{"formula": "monoclinic AgAlGeSe2S2", "sg": "C2", "xc": "PBEsol", "bulk modulus [GPa]": 39}
{"formula": "triclinic RbSnGaF6", "sg": "P1", "xc": "PBEsol", "bulk modulus [GPa]": 18}